Calculated properties

1. orthorhombic BiAlPAs (Pmm2), on the lattice of InAlPAs: DFT (PBE) mean nearest-neighbour distance 2.426 Å, avg. NN distance at the Bi site (4 neighbors) 2.726 Å
2. Li4InH4 (I4/m): PET-OMat-S (machine-learned potential) bulk modulus 37 GPa
3. monoclinic Hg2ZnTe3 (C2): r²SCAN+SOC isotropic aggregate VS 1.312 km/s, Debye temperature from elastic constants 138.2 K
4. rhombohedral Li2SnMoO6 (R-3), -1.5% biaxial strain in the (0001) plane: DFT (LDA) strain energy per atom 3.709 meV per atom, average in-plane stress (σxx + σyy)/2 (tensile > 0) -3.616 GPa
5. GeSn3Si2N8 (C2): DFT (PBEsol) formation energy from the elements -0.25 eV atom⁻¹
6. cubic GaSn3 (Fm-3m): DFT (r2SCAN) (remark: doubtful) ⟨vF⟩ 10.09 10⁵ m/s
7. ZrMoS5 (Pm), at 2 GPa: DFT (PBE) (remark: doubtful: the cell's symmetry or starting geometry may have kept it from a lower structure) DOS within ~0.2 eV of EF 0.380 states/eV per atom
8. Ti2Sn2S7Se, sheet, +3.2% uniaxial strain along a shortest lattice vector: DFT (PBEsol) (remark: doubtful) strain energy per atom 5.847 meV per atom
9. monoclinic ordered Hf0.5Zr0.5S2 (P2/m), +4.5% shear strain between [010] and [100]: PBE+D3(BJ) mean nearest-neighbour distance 2.537 Å, shortest S–neighbor distance in the first coordination shell 2.534 Å, d_max from S to its first coordination shell 2.557 Å
10. ZrSnS4, two-dimensional crystal: DFT (r2SCAN) electron affinity χ 6.25 eV
11. rhombohedral Pd4Al3Si (R3): DFT (PBE) formation energy from the elements -0.81 eV atom⁻¹
12. hexagonal HfSiC2 (P63mc): PET-OMat-S (machine-learned potential) (remark: without LO-TO splitting) maximum zone-center phonon frequency (no LO-TO splitting) 790 cm-1